| crystal | system | theory | remark | result |
|---|---|---|---|---|
| H-elimination step cyclo[CH₂CH₂CH₂CHCH]* → cyclo[CH₂CH₂CHCHCH]* + H* on a RhAl(110) slab with Al/Rh termination | - | RPBE//rev-vdW-DF2 | not checked against measurements | reaction energy (each species adsorbed separately) 0.26 eV |
| m-HfO₂ | iron replacing hafnium (Fe_Hf), charge -1, spin 5/2, about C1 symmetry, nucleus: O with 2 Hf at 2.02 to 2.03 Å and 1 Fe at 2.06 Å, 2.06 Å from the atom with the most spin | PBEsol on HSE06 geometries | - | isotropic ¹⁷O hyperfine coupling a -10.7 MHz; axial ¹⁷O hyperfine coupling b (A∥ = a + 2b) -3.63 MHz; quadrupole coupling eQVzz/h of ¹⁷O -1.19 MHz; net spin on the atom (in its Voronoi cell) 0.145 electrons |
| [12̄10] symmetric tilt grain boundary with (101̄5) boundary plane in hcp Os | - | r2SCAN | not checked against measurements | work of separation to the crystal's plain, relaxed faces 5.20 J/m²; work of cleaving the perfect crystal on the boundary's planes 7.47 J/m² |
| C2H4 adsorbed on Sc/Si-terminated ScSi(010) (axes c < a < b) | - | rev-vdW-DF2 | - | zero-point energy change on adsorption -0.04 eV; net Bader charge on the adsorbate -0.94 e; work function change on adsorption (one adsorbate per 1.16 nm²) 0.44 eV; highest harmonic wavenumber of the adsorbate 3047 cm-1 |